{"compound": "Y4Hf3ZrP4", "space_group": "C2/m", "method": "DFT-HSE06", "formation energy from the elements [eV/atom]": -1.10}
{"compound": "Au2K3Br", "space_group": "P4/mmm", "method": "DFT-PBEsol", "formation energy from the elements [eV/atom]": -0.67}
{"compound": "Li4Sr3BaSb4", "space_group": "C2/m", "method": "DFT-r2SCAN", "formation energy from the elements [eV/atom]": -1.13}
{"compound": "AgYS2", "space_group": "P2/m", "method": "DFT-HSE06", "remark": "doubtful: it includes the strain energy of another functional's geometry", "formation energy from the elements [eV/atom]": -1.53}
{"compound": "InSn2N", "space_group": "R-3m", "method": "r²SCAN+SOC", "formation energy from the elements [eV/atom]": 0.35}
{"compound": "Zr2Pr2O5S2", "space_group": "I4/mmm", "method": "DFT-PBEsol", "formation energy from the elements [eV/atom]": -3.10}
{"compound": "Bi3SbO2Te4", "space_group": "Cm", "method": "DFT-r2SCAN", "formation energy from the elements [eV/atom]": -0.49}
{"compound": "Sn2Si3", "space_group": "R-3m", "method": "DFT-PBEsol", "formation energy from the elements [eV/atom]": 0.14}